First-principles data

Calculations on Fe₄CaSi₆ in No. 121 with r2SCAN shifted to the HSE06 gap yield a computed onset energy in excess of the band gap E_g of 0.07 eV, a direct absorption onset at α = 10 μm⁻¹ of 0.61 eV, an α_dir(589 nm) of 42 per μm and a photovoltaic efficiency limit of a 0.5 μm film from direct optical transitions of 1.5 %. With DFT-r2SCAN, we obtain for Ga₄Ru₅V in No. 123 a density of states at the Fermi level of 0.58 per eV per atom.